DFT results

AM05 predicts that a neutral Cd-on-Sn antisite (Cd$_{\mathrm{Sn}}$) in Cd$_3$O$_{12}$Sn$_3$W [R3] (38-site supercell, all Δμ = 0 relative to the elemental phases) (remark: doubtful: it includes the strain energy of another functional's geometry) has a formation energy of 4.84 eV.